compound, space group, case, method, VBM depth below vacuum [eV]
In3GaAlP5, "R3m, rhombohedral", "(11-20) slab, 8.1 Å thick film", HSE03, 5.70